Compound  Symmetry  System  Theory  Remark  Result
Ag2InGa  #123  constrained to the Mg2InGa lattice  r2SCAN  doubtful  mean Fermi velocity 10.57 10⁵ m/s
Sr2CuGa3  P-6m2  -  LDA  doubtful: it relaxed to a cell whose proportions differ from the given one's by over 8%  energy of formation -0.39 eV per atom